Computed values

1. Al(NMe2)3 adsorbed on amorphous HfO2 with 6.7 OH per nm², coverage 0.84 per nm², intact: r2SCAN+rVV10 (remark: not checked against measurements; one small patch, and a learned potential made the glass; counts from the monomer, though the vapour can be largely dimers; at best metastable, as a reacted form is lower in r2SCAN+rVV10) adsorption energy (negative if bound) -2.54 eV
2. MoOF₄ on B/Mo(110) at an B precoverage of 23.2 atoms/nm², 1.12 nm² cell: r2SCAN+rVV10//rev-vdW-DF2 (remark: the same calculation in rev-vdW-DF2 missed its lab check on clean surfaces) adsorption energy (negative if bound) -0.53 eV
3. O₃ on the chlorinated rutile TiO₂(110) surface carrying 2.6 terminal and 2.6 bridging Cl atoms per nm², coverage 0.87 per nm², intact: rev-vdW-DF2//r2SCAN+rVV10 (remark: not checked against measurements; depends on the slab's thickness) adsorption energy (negative if bound) -0.72 eV
4. NH3 adsorbed on AlN(0001), with NH2 on three in four of the top Al atoms and NH3 on the rest, coverage 1.00 per nm², intact: HSE06-D3//r2SCAN+rVV10 (remark: not checked against measurements; the slab has an unscreened polarization field) adsorption energy (negative if bound) -0.25 eV
5. Ti(NMe2)4 adsorbed on β-Si3N4(0001) with 6.0 NH2 and 6.0 NH per nm², coverage 0.67 per nm², intact: rev-vdW-DF2//r2SCAN+rVV10 (remark: not checked against measurements) adsorption energy (negative if bound) -0.71 eV
6. SiH2(NEt2)2 adsorbed on bare cubic TaN(100), distorted, coverage 0.65 per nm², intact: r2SCAN+rVV10 (remark: this method missed its lab check; the thin slab distorts; the surface is metastable, as it has a lower form) adsorption energy (negative if bound) -3.00 eV
7. Al(CH3CH(CH2)CH3)2(CH3O) adsorbed on Al-terminated Al3Ta(110): RPBE//rev-vdW-DF2 (remark: the same calculation in rev-vdW-DF2 missed its lab check; a bond is so stretched that an adsorbate may be little more than its pieces; some starts fell apart, so it may be short-lived) adsorption energy (negative if bound) -0.74 eV, formation energy (against Al(s), CH4(g), H2O(g) and H2(g)) 6.29 eV
8. Hf(OiPr)4 adsorbed on amorphous SiO2 with 4.1 Si-CH3 per nm², coverage 0.34 per nm², intact: r2SCAN+rVV10 (remark: not checked against measurements; one small patch, and a learned potential made the glass; counts from the monomer, though the vapour can be largely dimers; at best metastable, as a reacted form is lower in r2SCAN+rVV10) adsorption energy (negative if bound) -0.95 eV
9. H₂S/Ti(0001), clean surface, coverage 0.84 per nm², intact: vdW-DF2 (remark: the same calculation in r2SCAN+rVV10 missed its lab check; at best metastable, as a reacted form is lower in r2SCAN+rVV10) adsorption energy (negative if bound) -0.70 eV
10. iPr-dad adsorbed on Ni(111), iPr-dad: 1,4-diisopropyl-1,4-diazabutadiene: r2SCAN+rVV10//rev-vdW-DF2 (remark: the same calculation in rev-vdW-DF2 missed its lab check) adsorption energy (negative if bound) -3.20 eV, formation energy (against CH4(g), NH3(g) and H2(g)) 6.20 eV
11. hydroxylated wurtzite ZnO(101̄0) with 3.0 terminal OH, 3.0 bridging OH and 3.0 H₂O per nm², with HCl adsorbed, coverage 0.75 per nm², intact: RPA@PBEsol//r2SCAN+rVV10 (remark: not checked against measurements; at best metastable, as a reacted form is lower in r2SCAN+rVV10) adsorption energy (negative if bound) -0.25 eV
12. (benzene)(1,3-cyclohexadiene)ruthenium adsorbed on amorphous Al2O3 with 7.2 OH per nm², coverage 0.90 per nm², intact: RPBE-D3//r2SCAN+rVV10 (remark: not checked against measurements; one small patch, and a learned potential made the glass; the surface is metastable, as it has a lower form) adsorption energy (negative if bound) -0.98 eV
13. GaEt3 adsorbed on a free monolayer of WSe2, coverage 0.66 per nm², intact: ωB97M-V//r2SCAN+rVV10 (remark: not checked against measurements) adsorption energy (negative if bound) -0.87 eV
14. CO on amorphous Si₂N₂O with NH₂, OH and NH surface densities of 1.7, 3.4 and 3.4 nm⁻², coverage 0.85 per nm², intact: ωB97M-V//r2SCAN+rVV10 (remark: not checked against measurements; one small patch, and a learned potential made the glass; the surface is metastable, as it has a lower form; at best metastable, as a reacted form is lower in r2SCAN+rVV10) adsorption energy (negative if bound) -0.23 eV
15. pyrrole adsorbed on bare monoclinic WO3(001), coverage 0.92 per nm², intact: ωB97M-V//r2SCAN+rVV10 adsorption energy (negative if bound) -0.90 eV
16. AlMe3 adsorbed on Si0.5Ge0.5(100)-(2×1), with one Cl on each dimer atom, coverage 0.82 per nm², intact: RPBE-D3//r2SCAN+rVV10 (remark: not checked against measurements; one random arrangement of the alloy; counts from the monomer, though the vapour can be largely dimers; at best metastable, as a reacted form is lower in r2SCAN+rVV10) adsorption energy (negative if bound) -0.32 eV
17. TaCl₅ on a free-standing MoS₂ monolayer, coverage 0.72 per nm², intact: r2SCAN+rVV10 (remark: not checked against measurements) adsorption energy (negative if bound) -0.45 eV
18. Si(100)-(2×1) with one Cl on each dimer atom and adsorbed N₂, coverage 0.85 per nm², intact: r2SCAN+rVV10 (remark: not checked against measurements) adsorption energy (negative if bound) -0.09 eV
19. SiHCl₃(ads) on surface-fluorinated monoclinic-phase ZrO₂(1̄11) with 18.0 F per 100 Å², coverage 0.75 per nm², intact: ωB97M-V//r2SCAN+rVV10 (remark: not checked against measurements; the surface is metastable, as it has a lower form) adsorption energy (negative if bound) -0.51 eV
20. SiBrCl3 adsorbed on Si-terminated ZrSi2(021) (axes c < a < b): r2SCAN+rVV10//rev-vdW-DF2 (remark: the same calculation in rev-vdW-DF2 missed its lab check) adsorption energy (negative if bound) -0.42 eV, formation energy (against HCl(g), SiH4(g), HBr(g) and H2(g)) -3.68 eV
21. EtCpH adsorbed on Al/Ni-terminated NiAl(110), EtCpH: 1-ethylcyclopentadiene: optB88-vdW//rev-vdW-DF2 (remark: the same calculation in rev-vdW-DF2 missed its lab check) adsorption energy (negative if bound) -0.78 eV, formation energy (against CH4(g) and H2(g)) 6.30 eV
22. SiH₄ adsorbed on the Si-terminated (112) surface of tetragonal MoSi₂: rev-vdW-DF2 (remark: this method missed its lab check) adsorption energy (negative if bound) -0.23 eV
23. O2 adsorbed on Sc/Si-terminated ScSi(010) (axes c < a < b): RPBE//rev-vdW-DF2 (remark: the same calculation in rev-vdW-DF2 missed its lab check; the program warned about an electronic state) adsorption energy (negative if bound) -3.43 eV, formation energy (against H2O(g) and H2(g)) 1.29 eV
24. SiH2 adsorbed on TiN(111), with a full layer of NH in the places of the next N, coverage 1.08 per nm², intact: vdW-DF2 (remark: not checked against measurements; an idealized termination) adsorption energy (negative if bound) -2.08 eV